Calculations on HfTi2N3 in Immm with DFT (r2SCAN) yield an average volume per atom of 10.3 A^3/atom. Calculations on InAl3As4 in #215 with DFT (r2SCAN) yield an average volume per atom of 24.1 A^3/atom. With DFT (r2SCAN), we obtain for Ni4AlSi3 in #6 an average volume per atom of 12.1 A^3/atom. With r2SCAN+U, we obtain for Li4Co3Sn3Sb2O16 in #8 an average volume per atom of 11.2 A^3/atom. With r2SCAN+U, we obtain for Ho3VO6 in #148 an average volume per atom of 13.3 A^3/atom. Calculations on Cs2SiS3 in #12 with r2SCAN+rVV10 yield an average volume per atom of 32.5 A^3/atom. With HSE06+D3, we obtain for GeSb4S7 in #164 an average volume per atom of 22.3 A^3/atom. Calculations on CaYSi2 in #38 with r2SCAN+rVV10 yield an average volume per atom of 22.3 A^3/atom.